r2SCAN+U+rVV10 run on ungemachite (K3Na8Fe(NO3)2(SO4)6·6H2O) finished: density = 2.35 g/cm³, energy above competing phases = -5 meV/atom [measured: density = 2.259 g/cm³ (ungemachite, calculated from X-ray cell)]